Computed values

- NaNbS2 in P63/mmc: DFT-r2SCAN calculated electronic band gap 0.79 eV